First-principles data

gas-phase dissociation Pt(CO)2(NCMe)⁺ (rearranged) → Pt(CO)(NCMe) + CO⁺, NCMe: acetonitrile
functional: ωB97M-V//ωB97X-D3(BJ)
remark: not checked against measurements; unsure, as CCSD(T) disagrees
dissociation energy (T = 0 K): 7.73 eV

AlH2Cl adsorbed on Al-terminated D023-ZrAl3(110)
functional: rev-vdW-DF2
remark: this method missed its lab check
Ead (negative = bound): -2.14 eV
formation energy referenced to solid Al and gas-phase HCl and H2: -2.32 eV